Simulation summary

HSE06 run on Ag3TaSeTe3 (space group R3m) finished: calculated smallest valence-to-conduction band gap at the same k-point = 0.761 eV